Calculated properties

| Compound | Space group | Method | Volume [Å³ per atom] |
|---|---|---|---|
| chalcopyrite ZnSiP2 | - | SevenNet-0 (machine-learned potential) | 19.3 |
| Be3Y2As4 | P-6m2 | WC | 21.2 |
| MgZnF4 | Cmmm | SevenNet-l3i5 (machine-learned potential) | 11.8 |
| VHfO4 | Cmmm | PET-OMat-S (machine-learned potential) | 11.5 |